compound, case, functional, remark, result
Ni(tmeda)Cl2* + Al(C2H5)3* → Ni(tmeda)Cl* + Al(C2H5)3Cl* on the Al/Ni-terminated NiAl(110) surface, tmeda: tetramethylethylenediamine, rev-vdW-DF2, this method puts whole depositions too far uphill, reaction energy (each species adsorbed separately) -0.80 eV
bare W(110) slab, "reaction [C2H5O]* + Hf(MeCp)2Me(OMe) → Me* + [C2H5O]Hf(MeCp)2(OMe) (Hf(MeCp)2Me(OMe) = methoxo(methyl)bis(methylcyclopentadienyl)hafnium) at a full inhibitor layer of ethanol (bound by EtOH → C2H5O* + ½ H2; 6.7 per nm²), less one molecule per cell,, 1.48 nm² supercell", rev-vdW-DF2//r²SCAN+rVV10, not checked against measurements; the reference layer relaxed to a lower form, reaction energy (from the separated reactants to the adsorbed products) -0.57 eV; reaction energy (from the separated reactants to the separated products) -0.21 eV
dissociation of adsorbed CNH into adsorbed CN and H on Ru(0001), -, RPBE//rev-vdW-DF2, not checked against measurements, reaction energy (each species adsorbed separately) -0.16 eV
the reaction O2* → 2 O* on Ir(111) precovered with 1.9 acac per nm², "1.61 nm² cell, acac: acetylacetonate", optB88-vdW//rev-vdW-DF2, not checked against measurements; an adsorbed state may be short-lived, reaction energy (each species adsorbed separately) -2.10 eV
"chlorinated rutile TiO2(110), with 2.6 terminal Cl and 2.6 bridging Cl per nm²", "etch step *TiCl2 + *O + HF(g) + H2O(g) → *TiCl2-F + *O-H + H2O(g) (HF splitting its H-F bond over TiCl2 and O, with H2O as the proton's relay), at a site where one Ti atom starts bonded to O at 1.83, O at 1.84, O at 1.96, O at 2.01, Cl at 2.47, Cl at 2.50 Å, 1.15 nm² cell", r²SCAN+rVV10, not checked against measurements; includes the strain of a crowded layer; other bonds change too; sensitive to the slab's thickness; the product isn't quite the equation's, "reaction energy (from the separated reactants to the separated products) -0.64 eV; reaction energy (from the separated reactants to the adsorbed products, before desorption) -1.51 eV; desorption energy of the gaseous product 0.87 eV"
"hydroxylated monoclinic ZrO2(-111), with 4.5 bridging OH per nm²", "reaction Ru(tmm)(CO)3 → RuC7H6O3* (in which its C bonds to the surface's O; Ru(tmm)(CO)3 = tricarbonyl(trimethylenemethane)ruthenium), 1.33 nm² cell", HSE06-D3(BJ)//r²SCAN+rVV10, not checked against measurements, "reaction energy (from the separated reactants to the adsorbed products, with the surface annealed) -0.83 eV"
amorphous Si3N4 with 4.3 NH2 and 4.3 NH per nm², "reaction N-H* + MoCl5 → N-MoCl4* + HCl at a full inhibitor layer of benzotriazole (bound by benzotriazole + NH2* → C6H4N3* + NH3; 3.4 per nm²), less one molecule per cell,, 1.16 nm² cell", rev-vdW-DF2//r²SCAN+rVV10, not checked against measurements; its edge-sharing tetrahedra may be unusually reactive; one patch of a glass that a learned potential made; the slab has a lower form, reaction energy (from the separated reactants to the separated products) -0.01 eV
"CH2NCH_ad → CH2NC_ad + H_ad on δ-Ni2Si (100) (Ni-terminated, axes b < a < c)", -, optB88-vdW//rev-vdW-DF2, not checked against measurements, reaction energy (each species adsorbed separately) 0.16 eV
Ag(111) + 0.9 Br nm⁻² (terrace), "etch step *AgBr + *Br → AgBr2(g) (the Ag is an adatom, and takes Br from the terrace), 1.15 nm² surface cell", r²SCAN+rVV10, not checked against measurements, "reaction energy (to the adsorbed products, before desorption) -0.02 eV; reaction energy (to the adsorbed product in its lowest form found) -0.11 eV"
breakdown of Co(CO)(NO) already adsorbed on cobalt (0001) into Co(CO)* and NO*, -, RPBE//rev-vdW-DF2, this method puts whole depositions too far uphill; a ligand is bound by another atom than usual, reaction energy (each species adsorbed separately) -0.01 eV
a-InGaZnO4 slab with 6.9 surface OH per nm², "reaction BuSH → SBu* + H* (by S-H scission; BuSH = butanethiol), 1.16 nm² supercell", ωB97M-V//r²SCAN+rVV10, not checked against measurements; one patch of a glass that a learned potential made; the slab has a lower form, reaction energy (from the separated reactants to the adsorbed products) -1.80 eV
elementary step Me-amd_ads + CH3CH2OH_ads → HMe-amd_ads + CH3CH2O_ads on the (111) facet of Cu, "HMe-amd: N,N'-dimethylacetamidine, Me-amd: N,N'-dimethylacetamidinate", r²SCAN+rVV10//rev-vdW-DF2, not checked against measurements, reaction energy (each species adsorbed separately) -0.16 eV
O-bound tris(dimethylamido)molybdenum fragment from the reaction of Mo(NMe2)4 with surface O-H (byproduct HNMe2) on amorphous Al2O3 having 7.2 OH per nm², "reaction Mo(NMe2)3* + H2 → MoH(NMe2)2* + HNMe2, 1.11 nm² supercell", r²SCAN+rVV10, not checked against measurements; a structure isn't fully relaxed; one patch of a glass that a learned potential made; the precursor's own reaction is doubtful; the slab has a lower form, reaction energy (from the separated reactants to the separated products) 0.81 eV
surface reaction MoCl5_ads + H_ads → MoCl4_ads + HCl_ads on Si-terminated Mo5Si3(110), -, RPBE//rev-vdW-DF2, this method puts whole depositions too far uphill; a bond is so stretched that an adsorbate may be little more than its pieces, reaction energy (each species adsorbed separately) 0.42 eV
amorphous SiO2 with 4.1 OH per nm², "reaction O-H* + Hf(NMe2)4 → O-Hf(NMe2)3* + HNMe2 (Hf(NMe2)4 = tetrakis(dimethylamido)hafnium) at a full inhibitor layer of butyltrihydroxysilane (bound by Si(nBu)(OH)3 + H* → SiC4H11O2* + H2O; 2.8 per nm²), 1.45 nm² cell", rev-vdW-DF2//r²SCAN+rVV10, not checked against measurements; one patch of a glass that a learned potential made; the slab has a lower form, reaction energy (from the separated reactants to the adsorbed products) -0.81 eV
"silicon (100) surface, 2×1 dimer reconstruction, with one hydrogen atom on each dimer atom", "reaction HfCp2Cl2 → Hf(C5H5)2Cl* + Cl* (opening one of the surface's Si-Si bonds; HfCp2Cl2 = dichlorobis(cyclopentadienyl)hafnium), 1.18 nm² supercell", rev-vdW-DF2//r²SCAN+rVV10, not checked against measurements, reaction energy (from the separated reactants to the adsorbed products) 0.16 eV
Al(CH3CH(CH2)CH3)Br2* → AlBr2* + CH3CH(CH2)CH3* on the Al-terminated Al3Ta(110) surface, -, optB88-vdW//rev-vdW-DF2, this method puts whole depositions too far uphill, reaction energy (each species adsorbed separately) 0.56 eV
breakdown of CH3OH already adsorbed on molybdenum (110) into CH3* and OH*, -, optB88-vdW//rev-vdW-DF2, not checked against measurements, reaction energy (each species adsorbed separately) -1.91 eV
CCCCC* → CCCC* + C* on Si-terminated CoSi2(111), -, optB88-vdW//rev-vdW-DF2, not checked against measurements; the surface itself rearranges, reaction energy (each species adsorbed separately) 1.10 eV
elementary step SiH3CH3* + * → CH3* + SiH3* on Si-terminated NiSi2(111), -, r²SCAN+rVV10//rev-vdW-DF2, not checked against measurements, reaction energy (each species adsorbed separately) -1.09 eV
the reaction RhH* + H* → Rh* + H2* on Rh(111), -, r²SCAN+rVV10//rev-vdW-DF2, this method puts whole depositions too far uphill; the slab's lower magnetic state isn't used, reaction energy (each species adsorbed separately) 0.66 eV
bare TiN(100) slab, "reaction Mo(MeCp)(CO)2(NO) → Mo(MeCp)(CO)2(NO)* (between the inhibitors; Mo(MeCp)(CO)2(NO) = dicarbonyl(methylcyclopentadienyl)(nitrosyl)molybdenum) at a full inhibitor layer of bis(dimethylamino)dimethylsilane (bound by SiMe2(NMe2)2 → SiC4H12N* + C2H6N*; 1.1 per nm²), 1.78 nm² supercell", r²SCAN+rVV10, not checked against measurements, reaction energy (from the separated reactants to the adsorbed products) -2.26 eV
"SiOCN glass (H atomic fraction 11%, model stoichiometry Si40O40N18C10H14)", "reaction Si-N + H2O → Si-OH + H-N of one molecule with one Si-N bond, site-averaged over 3 representative bonds", PBE0-D3(BJ) on r²SCAN+rVV10 geometries, the same calculation in r2SCAN+rVV10 missed its lab check on reaction energies; the glass is a bond-switching model; at some sites the attacked bond doesn't fully break; at some sites it includes a lasting rearrangement of the glass, "reaction energy (from the free gas and the empty glass, negative if favourable) 0.80 eV"
the reaction tmeda* → CH3N(CH3)CH2CHN(CH3)CH3* + H* on Ni(111), tmeda: tetramethylethylenediamine, rev-vdW-DF2, not checked against measurements, reaction energy (each species adsorbed separately) -0.25 eV
HI* → H* + I* on Ni/Si-terminated NiSi(111), -, rev-vdW-DF2, not checked against measurements, reaction energy (each species adsorbed separately) -1.89 eV
amorphous SiBCN with 8% H (modelled as Si28B24N54C8H10), "reaction Si-C + H2 → Si-H + H-C of one molecule with one Si-C bond, at one 1.77 Å bond picked for a low transition state and for a low product, with the attacked Si bonded to 2 N and 1 C, and the leaving C to 1 B and 2 Si at angles of 110° and 117° to the bond", PBE0-D3(BJ) on r²SCAN+rVV10 geometries, the same calculation in r2SCAN+rVV10 missed its lab check on reaction energies; the glass is a bond-switching model; other bonds change too; this glass's gap and easiest reactions may be those of defects; the attacked bond doesn't fully break, "reaction energy (from the free gas and the empty glass, negative if favourable) -2.18 eV"
formation of Al(CH3CH(CH2)CH3)3F* and TiF3* from Al(CH3CH(CH2)CH3)3* and TiF4* on the Al termination of Al3Ti(110), -, RPBE//rev-vdW-DF2, this method puts whole depositions too far uphill, reaction energy (each species adsorbed separately) 0.09 eV
the reaction MoO(OH)Cl* → MoOCl* + OH* on Mo/N-terminated β-Mo2N(001), -, optB88-vdW//rev-vdW-DF2, this method puts whole depositions too far uphill, reaction energy (each species adsorbed separately) 0.15 eV
bond scission in adsorbed SiH2Br yielding SiH2* + Br* on the Si/Ti-terminated (131) plane of the C54 polymorph of TiSi2 (Miller indices for a < b < c), -, rev-vdW-DF2, not checked against measurements, reaction energy (each species adsorbed separately) -0.85 eV
a-HfO2 slab with 6.7 surface OH per nm², "reaction O-H* + BuCN → O-(BuCN·H)* (BuCN = pentanenitrile), 1.19 nm² supercell", r²SCAN+rVV10, not checked against measurements; one patch of a glass that a learned potential made, reaction energy (from the separated reactants to the adsorbed products) -1.27 eV
"cleavage of hydrogen from surface-bound CHCHCHCH, with CHCHCHC and H both staying adsorbed, on tetragonal MoSi2(112) terminated by silicon", -, rev-vdW-DF2, not checked against measurements, reaction energy (each species adsorbed separately) -0.33 eV
"clean strained-Si (001) surface (2×1, −3.0% in-plane strain)", "reaction 2 Sb (top layer) → Sb2(g) + a dimer vacancy (desorption of a group V dimer) at the two atoms of one dimer (bare Sb and bare Sb), 2.22 nm² surface cell", r²SCAN+rVV10, not checked against measurements; a structure isn't fully relaxed; its electronic state is in doubt, reaction energy (to the separated products) 4.78 eV